DFT results

Task: estimate the MACE-MPA-0 (machine-learned potential) result for CaCeCoO4 (space group Aem2, No. 39).
Answer: atomic volume 13.0 Å³ per atom

Q: What does DFT (PBEsol) give for AsGeO3 (space group Fm-3m, No. 225)?
A: The atomic volume is 11.5 Å³ per atom.